Simulation summary

Q: What does r²SCAN+D3(BJ) give for ordered Zr0.5Ti0.5Cl4 (P2) (+1.5% (001) biaxial strain, out-of-plane dimension fixed)?
A: The average nearest-neighbor distance is 2.327 angstrom, the shortest Ti–X distance (X in the first shell) is 2.181 angstrom and the longest Ti bond length in the first coordination shell is 2.574 angstrom.

Task: estimate the DFT-PBEsol result for cubic CaRuO3 (Pm-3m) (at the lattice parameters of SrRuO3).
Answer: average nearest-neighbor distance 2.118 angstrom and mean Ca-site bond distance (CN = 12) 2.766 angstrom

Task: estimate the DFT-r2SCAN result for a nanosheet of tungsten sulfide WS2 (both in-plane lattice constants changed by +0.8%).
Answer: average nearest-neighbor distance 2.416 angstrom, vertical distance between the top and bottom atoms 3.102 angstrom, shortest W–X distance (X in the first shell) 2.416 angstrom and longest W bond length in the first coordination shell 2.416 angstrom

Q: What does DFT-PBEsol give for a nanosheet of ordered MoSe0.5Te1.5 (+1% in-plane uniaxial strain perpendicular to the shortest lattice vector, other dimensions fixed)?
A: The average nearest-neighbor distance is 2.614 angstrom, the vertical distance between the top and bottom atoms is 3.663 angstrom, the shortest Se–X distance (X in the first shell) is 2.528 angstrom and the longest Se bond length in the first coordination shell is 2.532 angstrom.

Task: estimate the DFT-PBEsol result for TiPtNi2Si4 (Pm) (on the lattice of HfPtNi2Si4).
Answer: average nearest-neighbor distance 2.354 angstrom and mean Ti-site bond distance (CN = 16) 3.036 angstrom

Task: estimate the DFT-PBE result for gamma-TiCu (P4/nmm) (+1.6% strain along the [100] axis, no transverse cell relaxation).
Answer: average nearest-neighbor distance 2.624 angstrom, shortest Ti–X distance (X in the first shell) 2.659 angstrom and longest Ti bond length in the first coordination shell 3.177 angstrom

Q: What does DFT-PBE give for NaLiP2F12 (R-3m) (at the lattice parameters of NaLiSb2F12)?
A: The average nearest-neighbor distance is 1.748 angstrom and the mean P-site bond distance (CN = 6) is 1.646 angstrom.

Task: estimate the DFT-PBE result for the cobalt nickel silicide Co3NiSi8 (C2/m) (-3.6% strain along the [001] axis, no transverse cell relaxation).
Answer: average nearest-neighbor distance 2.282 angstrom, shortest Ni–X distance (X in the first shell) 2.312 angstrom and longest Ni bond length in the first coordination shell 2.333 angstrom